DFT results

Crystal  Symmetry  Case  Functional  Remark  Energy of substitution [eV]
tetragonal ordered Rb<sub>0.5</sub>K<sub>0.5</sub>CaSb  P4mm, tetragonal  barium substitutional on rubidium (Ba<sub>Rb</sub>), 1 in every 4 substituted  HSE06 hybrid DFT  doubtful: it includes the strain energy of another functional's geometry  0.17
tetragonal AlPt<sub>2</sub>TiSr  I-4m2, tetragonal  mercury substitutional on aluminum (Hg<sub>Al</sub>), 1 in every 5 substituted  DFT-LDA  doubtful: it includes the strain energy of another functional's geometry  1.22
rhombohedral VMgI<sub>4</sub>  R-3m, rhombohedral  barium substitutional on magnesium (Ba<sub>Mg</sub>), 1 in every 4 substituted  r2SCAN+D3(BJ)  -  -1.14
Y2Ni4ZnAs3  C222  Cu substituting for Ni (site 2 of 3), 1 in 12  DFT (PBEsol)  -  0.46
cubic Ba<sub>3</sub>SiO<sub>5</sub>  P-43m, cubic  bismuth substitutional on silicon (Bi<sub>Si</sub>), 1 in every 4 substituted  AM05  doubtful: it includes the strain energy of another functional's geometry  7.72
cubic GaCoTaLi  F-43m, cubic  hafnium substitutional on tantalum (Hf<sub>Ta</sub>), 1 in every 8 substituted  DFT-LDA  doubtful: it includes the strain energy of another functional's geometry  -0.17
Ti2Nb4N3  Cm  W substituting for Nb (site 3 of 3), 1 in 12  DFT (PBEsol)  -  0.82
A15 Nb3Si  Pm-3n  As substituting for Si, 1 in 8  DFT-LDA  doubtful: it includes the strain energy of another functional's geometry  -0.06
trigonal TlPdYb  P31m, trigonal  gallium substitutional on thallium (Ga<sub>Tl</sub>), 1 in every 9 substituted  DFT (PBEsol)  -  -0.49
hexagonal Ti<sub>3</sub>Se<sub>4</sub>  P6<sub>3</sub>/m, hexagonal  germanium substitutional on titanium (Ge<sub>Ti</sub>), 1 in every 12 substituted  r2SCAN meta-GGA  -  3.54
wurtz-stannite Cu<sub>2</sub>MgSiS<sub>4</sub>  -  lead substitutional on copper (Pb<sub>Cu</sub>), 1 in every 8 substituted  DFT (PBEsol)  -  2.34
orthorhombic Ca<sub>5</sub>SbP<sub>2</sub>  Fmmm, orthorhombic  selenium substitutional on phosphorus (Se<sub>P</sub>), 1 in every 8 substituted  SCAN+rVV10  doubtful: it includes the strain energy of another functional's geometry  -0.99
Ga4Al3N3P4  Cm  C substituting for N (next to 4 Al), 1 in 9  PBEsol+D3(BJ)  doubtful: it includes the strain energy of another functional's geometry  2.45
CuAl6  I4/mmm  Ag substituting for Cu, 1 in 5  DFT (PBEsol)  -  0.41
monoclinic Al<sub>7</sub>Zn<sub>4</sub>Y<sub>3</sub>  C2/m, monoclinic  gallium substitutional on zinc (Ga<sub>Zn</sub>) (9-fold site), 1 in every 12 substituted  DFT-LDA  doubtful: it includes the strain energy of another functional's geometry  -0.17
K2YSbSe4  P2/m  N substituting for Se (next to 1 Sb and 2 Y), 1 in 16  r2SCAN meta-GGA  doubtful: the cells may differ in a second way, such as a distortion that only some of them made, so their differences needn't come from the stated change  3.01
trigonal SbSe  P-3m1, trigonal  sulfur substitutional on selenium (S<sub>Se</sub>) (site 3 of 3), 1 in every 24 substituted  HSE06+D3(BJ)  doubtful: it includes the strain energy of another functional's geometry  -0.08
orthorhombic AlYC  Cmcm, orthorhombic  zinc substitutional on aluminum (Zn<sub>Al</sub>), 1 in every 12 substituted  r2SCAN meta-GGA  -  0.66
monoclinic CuPd<sub>2</sub>Mg  C2/m, monoclinic  lithium substitutional on copper (Li<sub>Cu</sub>), 1 in every 8 substituted  SevenNet-0 (machine-learned potential)  doubtful: it relaxed to a cell whose proportions differ from the given one's by over 8%  -0.71
WFeIr6  P4/mmm  Ag substituting for Ir (site 2 of 2), 1 in 24  r2SCAN meta-GGA  -  1.75
L12-ordered Pt<sub>3</sub>Co  -  molybdenum substitutional on platinum (Mo<sub>Pt</sub>), 1 in every 24 substituted  MACE-MPA-0 (machine-learned potential)  -  -0.47
In7GaSe6S2  Pm  Cl substituting for S (site 2 of 2), 1 in 4  r2SCAN+D4+SOC  doubtful: it includes the strain energy of another functional's geometry  0.74
CdGa4Sb4Se  Cm  Te substituting for Sb (site 2 of 4), 1 in 12  r2SCAN meta-GGA  doubtful  0.43
tetragonal Ir<sub>2</sub>ZnSe<sub>4</sub>  I4<sub>1</sub>/amd, tetragonal  phosphorus substitutional on selenium (P<sub>Se</sub>), 1 in every 16 substituted  HSE06 hybrid DFT  doubtful: it includes the strain energy of another functional's geometry  1.06